Computed values

Within PBEsol on HSE06 bands + spin-orbit coupling, wurtzite InN (biaxially strained by +3.6% in the (0001) plane) (remark: doubtful) is found to have a hole mobility at 300 K (in the strained plane, on average) of 49.26 cm²/(V s). In the lab, unstrained InN (wurtzite, P63mc) shows a hole mobility of 30 cm²/(V s) (300 K).
Within PBEsol on HSE06 bands + spin-orbit coupling, wurtzite BP (P63mc) (biaxially strained by -1.2% in the (11-20) plane) is found to have a hole mobility at 300 K (in the strained plane, on average) of 3912 cm²/(V s). Experiment gives unstrained BP (sphalerite, low-temperature, F-43m) a hole mobility of 70 cm²/(V s) (298 K).